According to DFT-r2SCAN, RbMgBO₃ in P2₁3, #198 has an electronic permittivity of 2.47, an ionic permittivity of 3.40, a refractive index of 1.57, a birefringence of 0.000, a reflectance below the gap of 0.049 and an electronic polarisability of 6.54 Å³ per formula unit.